formula; case; functional; remark; change in the ferromagnetic slab's spin magnetic moment on monolayer formation [μB per molecule]
bare Co(0001); ordered monolayer of the carboxylic acid C7H6O2 (R-COOH → RCOO* + ½ H2, R = phenyl), 3.81 molecules per nm², 2 per cell; rev-vdW-DF2; "not checked against measurements; uncertain by about 0.2 μB"; -0.1